First-principles data

RPBE//r2SCAN+rVV10 gives the reaction Y* + Al(CH3)3(g) → [1 Al in Y's place]* + Y(CH3)3(g) at a top Y atom (originally bonded to 5 O) on Y2O3 (bixbyite), (111) surface, no adsorbates (A = 1.94 nm² per surface cell) (remark: not checked against measurements) a ΔE of the conversion reaction of 3.19 eV.
r2SCAN+rVV10 gives the reaction Hf(NMe2)4 → Hf(NMe2)3* + NMe2* (Hf(NMe2)4 = tetrakis(dimethylamido)hafnium) at a full inhibitor layer of benzenethiol (bound by PhSH → C6H5* + S* + ½ H2; 1.9 per nm²) on Ru (0001), bare (slab cell with a surface area of 1.57 nm²) (remark: an unconfirmed saddle; the inhibitors move aside, over an unknown barrier) a d(Hf–N) of the reacting pair at the TS of 2.92 Å, a d(Hf–Ru) of the reacting pair at the TS of 3.43 Å and a d(N–Ru) of the reacting pair at the TS of 2.43 Å.
rev-vdW-DF2 gives O3 on clean β-Mo2N(001) (adsorbed as the whole molecule, 0.69 per square nanometre) (remark: the surface is metastable, as it has a lower form; at best metastable, as a reacted form is lower in r2SCAN+rVV10) a minimum O-Mo distance between adsorbate O and surface Mo of 2.13 Å.
LAK + Boltzmann transport with a constant relaxation time predicts that Nb (Im-3m) (r2SCAN structure) (remark: the same calculation in r2SCAN missed its lab check on Hall coefficients for a constant mean free path) has an ordinary RH (295 K, B → 0) of 0.811 ×10⁻¹⁰ m³/C.
rev-vdW-DF2 gives *MoO(OH)I2 → *MoO2I2 + *H over Mo(111) (remark: this method missed its lab check; the barrier may be far too high, as the path may not begin at the reactant's lowest pose) an Ea from the adsorbed reactant of 1.78 eV.
transition-state theory on rev-vdW-DF2//r2SCAN+rVV10 gives the reaction O-H* + AlCl3 → O-AlCl2* + HCl (first ligand exchange) on hydroxylated wz-ZnO(0001) with 5.6 bridging OH per nm² (lateral cell area of 1.08 nm²) (remark: r2SCAN+rVV10 missed its lab check on barriers; the polar slab has an unscreened field) a log10 of the rate constant in s⁻¹ from an intermediate at 100 °C of -13.5, a log10 of the rate constant in s⁻¹ from an intermediate at 200 °C of -7.7, a log10 of the rate constant in s⁻¹ from an intermediate at 300 °C of -3.9 and a log10 of the rate constant in s⁻¹ from an intermediate at 400 °C of -1.2.
PBEsol on HSE06 geometries predicts that the Mg_Hf defect in monoclinic HfO2 (P21/c, #14) (charge -1, spin 1/2, about C1 symmetry, nucleus: O with 2 Hf at 1.98 to 2.00 Å and 1 Mg at 2.13 Å, 2.77 Å from the atom with the most spin) (remark: this charge is never the stable one) has a ¹⁷O A_iso of -3.25 MHz, an electron–nuclear dipolar coupling constant T for ¹⁷O (A∥ = A_iso + 2T) of -9.62 MHz, a ¹⁷O quadrupolar coupling constant CQ of 1.41 MHz and a N↑ − N↓ in the atom's Voronoi cell of 0.061 electrons.
r2SCAN on PBEsol geometries gives randomly distributed substitutional Al on Mo sites in cubic Al1 Mo3 (Pm-3n, #223) (c = 6.2/100 per lattice site, or 8% relative to Mo sites only) an approx. Al share of PDOS(EF) of 1 % and an approx. Mo share of PDOS(EF) of 99 %.
r2SCAN-D4//ωB97X-D3(BJ) predicts that the process C4F10(g) + e⁻ → CF3CFCF2CF3(g) + F⁺(g) + 2e⁻ (parent molecule: decafluorobutane) has a thermochemical onset at 0 K of 22.27 eV.
optB88-vdW//rev-vdW-DF2 predicts that a SiI3CH2CHCH2 surface species on NiSi(010) with Ni and Si in the outermost layer (axis lengths b < a < c) (remark: the same calculation in rev-vdW-DF2 missed its lab check on binding energies) has a harmonic Gibbs free energy of adsorption at 10 Pa and 200 °C of -0.72 eV, a harmonic Gibbs free energy of adsorption at 10 Pa and 300 °C of -0.39 eV and a harmonic Gibbs free energy of adsorption at 10 Pa and 400 °C of -0.06 eV.
r2SCAN+rVV10//rev-vdW-DF2 predicts that the fragmentation of adsorbed SiIN(CH3)2 into N(CH3)2 and SiI adspecies on Si-terminated TiSi2(111), Strukturbericht C54 (remark: not checked against measurements) has a reaction energy relative to isolated adsorbed species, without coadsorbate interactions of 0.14 eV.
ωB97X-D3(BJ) gives the reactant complex of the gas-phase protolysis TaBr5 + N2H4 → Ta(NH2NH)Br4 + HBr (singlet) an entropy change from the isolated reactants at 298 K and 1 bar of -147.5 J/(mol K) and a Hirshfeld fragment charge (first reactant) of -0.21 e.
RPBE gives diffusion of Ta-site W via Ta vacancies in body-centered cubic Ta (path: the lowest for long-range travel) a diffusion energy barrier of 1.40 eV.
transition-state theory on r2SCAN+rVV10 with rev-vdW-DF2's prefactor gives one F adatom on bare c-TaN(100) (distorted) (remark: this method missed its lab check on barriers; the program warned about an electronic state; the slab's magnetism may be an artefact; a soft, vacancy-free slab, unlike the real crystal) a single-path hopping rate in the most favourable direction at 25 °C of 0.00074 s⁻¹, a single-path hopping rate in the most favourable direction at 100 °C of 1.1 s⁻¹, a single-path hopping rate in the most favourable direction at 250 °C of 4500 s⁻¹ and a single-path hopping rate in the most favourable direction at 400 °C of 460000 s⁻¹.
transition-state theory on rev-vdW-DF2//r2SCAN+rVV10 (no better than guessing on published processes) predicts that the initial uptake of RuO4 after the inhibitor 1,2,4-triazole (100 Pa; a layer with a one-molecule gap in each cell wherever it stays) on bare Ru(0001) versus methylated amorphous SiO2 (a model of SiOCH), with 2.8 Si-CH3 and 1.4 OH per nm² (precursor at 10 Pa) (remark: this method missed its lab check on sticking probabilities; first steps on ideal surfaces, not a film's selectivity; one patch of a glass that a learned potential made; the slab may have a lower form; this approach missed its lab check on selectivity; uptake on Ru(0001) may be too high; uptake on SiOCH may be too low) has a log10 of the uptake selectivity for Ru(0001) over SiOCH (ratio of rates) at 150 °C of 13.8, a log10 of the uptake selectivity for Ru(0001) over SiOCH (ratio of rates) at 250 °C of 11.9 and a log10 of the uptake selectivity for Ru(0001) over SiOCH (ratio of rates) at 350 °C of 10.6.
rev-vdW-DF2//r2SCAN+rVV10 predicts that GaMe3 adsorbed on Ge(100)-(2×1), with one H on each dimer atom (adsorbed as the whole molecule, 0.78 per square nanometre) (remark: not checked against measurements; at best metastable, as a reacted form is lower in r2SCAN+rVV10) has an adsorption energy (negative if bound) of -0.45 eV.
harmonic transition-state theory on optB88-vdW//rev-vdW-DF2 gives splitting of chemisorbed HCN into adsorbed CN and a hydrogen adatom on Si-terminated TaSi2(10-12) (remark: the same calculation in rev-vdW-DF2 missed its lab check on barriers; the surface itself rearranges) a base-10 logarithm of the forward reaction rate constant in s⁻¹ at 200 °C of 3.5, a base-10 logarithm of the forward reaction rate constant in s⁻¹ at 300 °C of 5.3, a base-10 logarithm of the forward reaction rate constant in s⁻¹ at 400 °C of 6.6, a log₁₀(k_−1/s⁻¹), reverse step, per site with θ = 1 for each reacting adsorbate, T = 300 °C of 7.0 and a log₁₀ of the surface reaction probability per collision from the gas phase at 300 °C of 0.0.
r²SCAN predicts that cubic Pt (Fm-3m, #225) (pure shear stress on the (001) plane in the [110] direction) (remark: a lower, probably false magnetic state was set aside) has a modulus of rigidity at low strain of 51 GPa.
HSE predicts that Co on C's site in C (Fd-3m) (remark: less sure for a partly filled d or f shell; the host's gap may be too narrow; this method missed its lab check) has a (+1/0) thermodynamic transition level above the valence band edge of 1.90 eV, a (+1/0) thermodynamic transition level below the conduction band edge of 3.40 eV, a (0/−1) thermodynamic transition level above the valence band edge of 3.27 eV, a (0/−1) thermodynamic transition level below the conduction band edge of 2.03 eV, a (−1/−2) thermodynamic transition level above the valence band edge of 4.51 eV and a (−1/−2) thermodynamic transition level below the conduction band edge of 0.79 eV.
HSE06 ΔSCF gives a Hf atom (bonded to 7 O at 1.99 to 2.62 Å; 0.3 Å into the amorphous HfO2 from the interface) in a stack of non-crystalline HfO2 layer over a non-crystalline Al2O3 underlayer (remark: atoms' shifts narrowly missed their lab check; one small model of the interface; the frozen core made Hf's shifts 21% too large in test molecules) a Hf 4f BE shift (reference: mean peak position inside the amorphous HfO2 film) of 0.63 eV.
scalar-relativistic MP2 gives a neutral I atom interacting with a neutral Tl atom in vacuum (most stable electronic state found, E = 0 for the dissociated atoms) (remark: not checked against measurements) an energy relative to the separated atoms at R = 0.45 Å of 6414.5 eV, an energy relative to the separated atoms at R = 0.5 Å of 4669.5 eV, an energy relative to the separated atoms at R = 0.6 Å of 2634.9 eV, an energy relative to the separated atoms at R = 0.7 Å of 1536.1 eV, an energy relative to the separated atoms at R = 0.8 Å of 938.0 eV and an energy relative to the separated atoms at R = 0.9 Å of 592.9 eV.
RPBE on rescaled rev-vdW-DF2 geometries gives outward diffusion of N at the Al/Ir-terminated IrAl(110) surface (2.0 N atoms/nm², from its most stable site up to 2.15 Å deep to that on the surface) (remark: not checked against measurements) an overall ΔE‡ (no ZPE correction) of 0.05 eV.
r²SCAN predicts that a Ga atom (neighbours O at 1.82, 1.86, 1.86 and 1.92 Å; nearest metal Ga at 3.06 Å; 2.2 Å from the defect) at an O vacancy (charge +2; the missing O was bonded to 3 Ga; nearest metals Ga at 2.0 Å, Ga at 2.1 Å, Ga at 2.2 Å, Ga at 2.9 Å and Ga at 3.5 Å) in amorphous In-Ga-Zn-O (In:Ga:Zn = 1:4:1) (remark: such values missed their lab check; a learned potential made the glass; includes a lasting rearrangement of the glass) has a C_Q(⁷¹Ga) of 28.8 MHz and a ηQ of 0.23.
r2SCAN+rVV10 gives the band of the Si-O stretch of OH bonded to Hf and Si (mixed with the motion of the slab's own bonds; one mode per cell) at the reacting site after the step O-H* + HfCl4 → O-HfCl3* + HCl on hydroxylated α-cristobalite SiO2(101) (single silanols, 4.9 OH/nm²) (A_cell = 1.6 nm²) (remark: not checked against measurements; the product may have lower forms; less sure, as it couples to atoms that were held) an IIR per cell (E ⊥ surface) of 35 km/mol.
r²SCAN predicts that the 12 O atoms (those within 4 Å of the defect) at an O vacancy holding one H (charge +1; as H on metal; the missing O was bonded to 2 In, 1 Ga and 1 Zn; nearest metals Ga at 1.9 Å, In at 2.4 Å, In at 2.5 Å, Zn at 2.6 Å and In at 3.4 Å) in amorphous In-Ga-Zn oxide (In:Ga:Zn = 3:1:1) (remark: not checked against measurements; a learned potential made the glass; without the cell's charged background, about 0.2 eV higher per unit of positive charge) has an average initial-state O 1s BE shift vs. the same atoms in the defect-free cell of 0.11 eV.
r2SCAN on HSE06 geometries gives a vacancy of Al next to a vacancy of O in theta-Al2O3 (C2/m) (charge +2, spin 3/2, on the Al site with 4 O at a mean 1.77 Å and the O site with 3 Al at a mean 1.83 Å, about Cs symmetry) (remark: the ground state is unsure) a combined contribution of all aluminum atoms to the net spin magnetisation of -0.06 electrons and a combined contribution of all oxygen atoms to the net spin magnetisation of 3.06 electrons.
optB88-vdW//rev-vdW-DF2 predicts that decomposition of adsorbed Ti(NH3)Cl3 to adsorbed TiCl3 and adsorbed NH3 on N/Ti-terminated TiN(100) (remark: the same calculation in rev-vdW-DF2 missed its lab check) has an Ea from the adsorbed reactant of 0.74 eV.
RPBE//rev-vdW-DF2 predicts that SiH3SiHSiH3 adsorbate on Mo3Si(110), Si-terminated (remark: the same calculation in rev-vdW-DF2 missed its lab check; an adsorbate has partly split) has an E_f (vs. SiH4(g), H2(g)) of -1.09 eV.
LAK ΔSCF on r2SCAN geometries predicts that an In atom (with a share of the trapped electrons; neighbours O at 2.21, 2.25, 2.30, 2.39 and 2.42 Å; nearest metal In at 2.87 Å; 2.76 Å from the defect) at interstitial H (charge -1; as a hydroxyl; nearest metals Ga at 2.3 Å, Zn at 2.6 Å, In at 2.8 Å, In at 2.8 Å and Zn at 2.9 Å) in low-density a-InGaZnO4 (ρ = 5.53 g/cm³) (remark: not checked against measurements; a learned potential made the glass; it may ionize in a larger cell; metals trap two of the electrons, and in HSE06 such forms are almost never as stable as charge +1; includes a lasting rearrangement of the glass; without the cell's charged background, about 0.2 eV higher per unit of positive charge) has an In 3d XPS binding energy shift vs. the mean over In atoms in the defect-free film of -0.66 eV.
RPBE on rescaled r2SCAN geometries predicts that the F_i defect in tetragonal Al3 Ru2 (I4/mmm, #139) (lowest-energy site, F coordinated by 3 Al and 1 Ru, relative to gas-phase F2) (remark: not checked against measurements) has a solution energy without ZPE correction of 0.11 eV and an E_sol incl. r2SCAN ZPE of 0.13 eV.
RPBE on rescaled r2SCAN geometries gives fluorine trapped by the scandium vacancy in cubic Al1 Sc1 (Pm-3m, #221) (remark: not checked against measurements) a log₁₀ cv for 50% F trapping at 100 °C (cv in vacancies per host atom) of -4.8, a log₁₀ cv for 50% F trapping at 400 °C (cv in vacancies per host atom) of -3.0 and a log₁₀ cv for 50% F trapping at 800 °C (cv in vacancies per host atom) of -2.1.
ωB97M-V//ωB97X-D3(BJ) predicts that the process POI2(g) + e⁻ → PI2(g) + O⁺(g) + 2e⁻ (remark: not checked against measurements) has a thermochemical onset at 0 K of 18.63 eV.